monolayer In2Se2Te in the α-In2Se3 structure with atomic sequence Se–In–Te–In–Se from bottom to top, in a form with sixfold metals and the middle anion centred (AbCaB), on its own relaxed lattice
functional: r2SCAN+rVV10
remark: not checked against measurements
ΔE relative to the polar phase: -16.61 meV per 5-atom cell